Calculated properties

r2SCAN+U run on Ag2MgFeF7 weberite finished: C44 = 33.0 GPa, C55 = 27.5 GPa, C66 = 24.3 GPa
r²SCAN run on Rb2Nb3O5Cl7 (C2/c) finished: C46 = -5.7 GPa
r2SCAN+rVV10 run on MgZnSe2 (Pnma) (remark: elastically unstable) finished: C11 = 79.4 GPa, C12 = 28.5 GPa, C13 = 32.1 GPa, C22 = 65.4 GPa, C23 = 29.0 GPa, C33 = 62.3 GPa
r²SCAN run on Sc3HfGeSi7 (Pmm2) finished: C44 = 89.1 GPa, C55 = 99.6 GPa, C66 = 115 GPa